Calculated properties

formula	symmetry	functional	calculated band gap [eV]
ZnAg2Au	P4/mmm	HISS	0.00